At the r²SCAN on r²SCAN+rVV10 geometries level, the adsorbed product of the step O-InMe2* + O3 → O-InMe(OOOMe)* (earlier: InMe3 binds at O-H and loses Me as CH4) on hydroxylated α-cristobalite SiO$_{2}$(101) (single silanols, 4.9 OH/nm²) (adsorption density 0.61 nm⁻²) (remark: the product may have lower forms) shows a change in vacuum level on adsorption (after minus before) of -0.22 eV. At the r²SCAN on r²SCAN+rVV10 geometries level, intact adsorbed AlMe2(OiPr) on amorphous HfO2 with 6.7 OH per nm² (coverage 0.84 per nm²) (remark: one small patch, and a learned potential made the glass) shows a change in vacuum level on adsorption (after minus before) of 0.17 eV. At the r²SCAN on r²SCAN+rVV10 geometries level, intact adsorbed HCOOH on hydroxylated α-Al$_{2}$O$_{3}$(0001) (15.3 bridging OH/nm²) (adsorption density 0.73 nm⁻²) shows a change in vacuum level on adsorption (after minus before) of 0.22 eV. According to r²SCAN on r²SCAN+rVV10 geometries, reacted acetylacetone (enol) (turned into C5H9O2 (with H from the slab, on Si)) on Si(100)-(2×1), with one H on each dimer atom (coverage 0.85 per nm²) (remark: other products may be lower) has a change in vacuum level on adsorption (after minus before) of 0.08 eV.